Task: estimate the RPBE result for diffusion of the interstitial Al along the Σ3 (111)[1-10] symmetric tilt grain boundary in rock-salt TiN (remark: not checked against measurements).
Answer: point-defect segregation energy from bulk TiN (negative if exothermic) -0.16 eV